Computed values

- Ti monomer on Re(0001): transition-state theory on RPBE with r²SCAN+rVV10's prefactor (remark: the same calculation in r2SCAN+rVV10 missed its lab check on barriers) per-path rate constant for hopping in the lowest-barrier direction at 25 °C 1.2e+09 s⁻¹, per-path rate constant for hopping in the lowest-barrier direction at 100 °C 5.3e+09 s⁻¹, per-path rate constant for hopping in the lowest-barrier direction at 250 °C 3e+10 s⁻¹, per-path rate constant for hopping in the lowest-barrier direction at 400 °C 7.9e+10 s⁻¹